Task: estimate the DFT (r2SCAN) result for Ni2Ce3B2N3 [I4/mmm, #139] ((001) biaxial strain, ε = -0.5%).
Answer: calculated Eg 0.00 eV

Q: What does LDA (VWN) give for ZnFe2Si [P4/mmm, #123] (under uniaxial strain of +4.5% in the [001] direction, other dimensions fixed)?
A: The calculated Eg is 0.00 eV.

Q: What does DD-r2SCANH give for VNO2F6 [Cmmm, #65] (at 0.5 GPa)?
A: The calculated Eg is 7.72 eV.

Q: What does hybrid DFT (HSE06) give for ZrIn2Cl6 [P-31m, #162] (at 3 GPa)?
A: The calculated Eg is 2.26 eV.

Q: What does hybrid DFT (HSE06) give for NiPt2PdGe2 [P3m1, #156]?
A: The calculated Eg is 0.00 eV.

Task: estimate the hybrid DFT (HSE06) result for Ag6GeSO8 [I41/amd, #141] ((001) biaxial strain, ε∥ = +1%, ε⊥ = 0).
Answer: calculated Eg 0.79 eV

Task: estimate the MVS result for GaInAg2S4 [I-42m, #121].
Answer: calculated Eg 1.42 eV

Q: What does PBE0-1/3 give for Y2S2Se [Immm, #71]?
A: The calculated Eg is 3.98 eV.

Q: What does HLE17 give for W2Re3S6Se4 [Cm] (at 8 GPa)?
A: The calculated Eg is 0.00 eV.

Q: What does HSE06+D3 give for C6H4N2O4 [P21/c, #14]?
A: The calculated Eg is 3.61 eV.

Q: What does DFT (r2SCAN) give for Ir5Sc4Y [P4/mmm, #123] ((001) biaxial strain, ε = +0.8%)?
A: The calculated Eg is 0.00 eV.

Q: What does DFT (PBEsol) give for Pb2MgGeS4 [Pmm2]?
A: The calculated Eg is 0.00 eV.